First-principles data

## baddeleyite (zirconium dioxide), Nb_Zr–Sc_Zr pair, charge -1, spin 1/2, about C1 symmetry, nucleus: O with 1 Nb at 2.04 Å and 2 Zr at 2.05 to 2.18 Å, 2.04 Å from the atom with the most spin
r2SCAN on HSE06 geometries results
remark: in a test radical the isotropic part was over 25% off the all-electron value
¹⁷O isotropic hyperfine coupling constant: -0.29 MHz
anisotropic ¹⁷O hyperfine coupling constant b (A∥ = a + 2b): -2.89 MHz

## baddeleyite-type hafnia, W_Hf–V_O pair, charge +2, spin 1, on the O site with 3 Hf at a mean 2.08 Å, about C1 symmetry, nucleus: O with 1 W at 2.02 Å and 3 Hf at 2.17 to 2.39 Å, 2.02 Å from the atom with the most spin
PBEsol on HSE06 geometries results
¹⁷O isotropic hyperfine coupling constant: -1.14 MHz
anisotropic ¹⁷O hyperfine coupling constant b (A∥ = a + 2b): -3.57 MHz
electric quadrupole interaction constant eQV_zz/h of O-17: -2.25 MHz
spin-up minus spin-down electron count in the atom's Voronoi cell: 0.098 electrons

## corundum (aluminum oxide), Ta_Al defect, charge -3, spin 1/2, about C1 symmetry, nucleus: O with 3 Al at 1.75 to 1.89 Å and 1 Ta at 2.10 Å, 2.1 Å from the atom with the most spin
r2SCAN on HSE06 geometries results
remark: this charge is never the stable one; in a test radical the isotropic part was over 25% off the all-electron value
¹⁷O isotropic hyperfine coupling constant: -8.51 MHz
anisotropic ¹⁷O hyperfine coupling constant b (A∥ = a + 2b): -7.54 MHz

## ordered Hf0.5Zr0.5O2 (space group No. 7), F_O–Ti_Hf pair, polar orthorhombic phase, Hf and Zr in alternate (001) planes, charge 0, spin 1/2, on the O site with 2 Hf and 1 Zr at a mean 2.11 Å, about C1 symmetry, nucleus: O with 1 Ti at 2.08 Å, 2 Zr at 2.12 to 2.24 Å and 1 Hf at 2.22 Å, 2.08 Å from the atom with the most spin
HSE06 hybrid DFT results
¹⁷O isotropic hyperfine coupling constant: 2.61 MHz
anisotropic ¹⁷O hyperfine coupling constant b (A∥ = a + 2b): -1.35 MHz
electric quadrupole interaction constant eQV_zz/h of O-17: -1.23 MHz
EFG asymmetry parameter η: 0.44
spin-up minus spin-down electron count in the atom's Voronoi cell: 0.004 electrons
p-projected spin magnetization within the atom's PAW sphere: -0.004 electrons